Calculated properties

OH-terminated amorphous SiO$_2$ (4.1 OH nm⁻²), C atom (in C3H7O2V; bonded to 3 H and C; one of 2 alike) of the adsorbed product of the step O-H* + O-VO(OiPr)2* → (O)2VO(OiPr)* + iPrOH (earlier: VO(OiPr)3 binds at O-H and loses OiPr as iPrOH), coverage 0.69 per nm² by HSE06 ΔSCF on r2SCAN+rVV10 geometries (remark: not checked against measurements; one small patch, and a learned potential made the glass; the surface is metastable, as it has a lower form; the product may have lower forms) => core-level C 1s binding-energy shift (relative to C bonded to 3 H and C in gaseous VO(OiPr)3) 0.13 eV
bare Ge(100), with buckled dimers (p(2×2)), C atom (bonded to 3 F and C) of intact adsorbed CF3COOH, coverage 0.78 per nm² by r2SCAN ΔSCF on r2SCAN+rVV10 geometries (remark: not checked against measurements; less sure, as electrons probably drifted into a level that the hole pulls down) => C 1s binding energy minus that of C bonded to 3 F and C in gaseous CF$_3$COOH -2.93 eV, C 1s BE shift due to final-state effects (ref. C bound to 3 F and C in CF$_3$COOH vapour) -2.03 eV
surface-hydroxylated (0001) α-Al$_2$O$_3$ (areal density of bridging OH = 15.3 nm⁻²), C atom (in C4H10AlO4; bonded to 3 H and C; one of 2 alike) of the adsorbed product of the step O-AlMe(OiPr)* + O3 → O-Al(OiPr)(OOOMe)* (earlier: AlMe2(OiPr) monomer binds at O-H and loses Me as CH4), coverage 0.73 per nm² by r2SCAN ΔSCF on r2SCAN+rVV10 geometries (remark: not checked against measurements; the product may have lower forms) => C 1s BE shift from gas-phase Al(CH3)2(OiPr) (reference atom: C bonded to 3 H and C) -1.31 eV, initial-state part of the C 1s shift (relative to C bonded to 3 H and C in gaseous AlMe2(OiPr)) -0.61 eV, final-state part of the C 1s core-level shift relative to C bonded to 3 H and C in gas-phase AlMe2(OiPr) -0.70 eV
hydroxylated monoclinic HfO2(-111), with 2.3 terminal OH and 2.3 bridging OH per nm², C atom (bonded to H and C, and to O of the surface) of intact adsorbed C2H2, coverage 0.76 per nm² by PBEsol ΔSCF on r2SCAN+rVV10 geometries (remark: not checked against measurements; a bond of the surface opens) => ΔE$_B$(C 1s) relative to gas-phase C$_2$H$_2$ (C bonded to H and C) -0.96 eV
clean Ru(0001), C atom (in C14H17Ru; bonded to 2 H and C, and to 2 Ru of the surface) of the adsorbed product of the step Ru(EtCp)2 → C14H17Ru* + H* (Ru(EtCp)2 dissociates at a C-H bond of an ethyl's CH3), coverage 0.99 per nm² by RPBE ΔSCF on r2SCAN+rVV10 geometries (remark: not checked against measurements; the product may have lower forms) => core-level C 1s binding-energy shift (relative to C bonded to H, 2 C and Ru in gaseous Ru(EtCp)2, the lower in binding energy of 2 such, after adding the adsorbate-free surface's work function) -0.54 eV